DFT results

According to r2SCAN+rVV10, ZnInAsTe in Pmn21 has a mean atomic volume of 28.1 Å³ per atom.